Formula; Symmetry; Method; Remark; ΔHf [eV atom⁻¹]
In5N2As3; I-4m2; DFT-PBEsol; -; 0.03
LuInV2O8; I-4; DFT-PBEsol; -; -2.53
TiIr; P4/mmm; MACE-MPA-0 (machine-learned potential); -; -0.85
LaYPd2O5; Pm; r2SCAN+D3(BJ)-ATM; -; -2.43
TiOs2Pb; Fm-3m; DFT-HSE06; -; 0.01
TiNb2Sn; P4_2/mmc; MACE-MPA-0 (machine-learned potential); -; -0.24
Cu2Ag; P-3m1; PET-OMAD-S (machine-learned potential); -; 0.12
Zr3S5Se; R3; rVV10; -; -1.64
Al4P3Sb; P3m1; DFT-r2SCAN; -; -0.55
PdNiGe; P4/nmm; DFT (LDA); -; -0.52
AgCuGa2TeS3; Cm; DFT-HSE06; -; -0.56
MgZnPbSnSe4; P2/m; DFT-r2SCAN; -; -0.72
Sc2SbP; P6_3/mmc; optB86b-vdW; -; -1.27
Sr2PbSe3; P-3m1; MS0; -; -1.64
NbAu; P4/mmm; DFT-r2SCAN; -; -0.14
Ti3NbPd8; Immm; PET-MAD-S 1.6 (machine-learned potential); -; -0.60
PdSnS4; C2/m; HSE06+D3(BJ); -; -0.47
PtSi3C3Sn; Pm; DFT-r2SCAN; -; 0.12
IrCu; R-3m; RPA@r2SCAN; -; 0.11
IrB2; Pmmn; DFT-PBEsol; -; -0.12
CoIn2Cu; P4/mmm; SCAN; "not the ground state; doubtful: it includes the strain energy of another functional's geometry"; 0.12
Ba3Y4O9; R3; DFT-r2SCAN; -; -3.48
Lu2In; P6_3/mmc; r2SCAN+SOC; -; -0.43
K3LuBr6; C2/m; MACE-MPA-0+D3(BJ) (machine-learned potential); -; -2.10
In4Se3S2; C2/m; r2SCAN+D3(BJ); -; -0.67
ZrGe4SiN8; R3m; BLYP; doubtful: it includes the strain energy of another functional's geometry; -0.01
YZnP; P-6m2; DFT-r2SCAN; -; -0.95
In3AlAs3Sb; Pm; DFT-r2SCAN; -; -0.36
AsSb3Se4Te2; R3m; DFT-HSE06; doubtful: it includes the strain energy of another functional's geometry; -0.11
TiTaSi4; F222; DFT-r2SCAN; -; -0.50
Cd4Zn2Al; I4/mmm; MACE-MPA-0 (machine-learned potential); doubtful: it relaxed to a cell whose proportions differ from the given one's by over 8%; 0.13
La2PtAl3; R-3m; DFT-r2SCAN; -; -0.79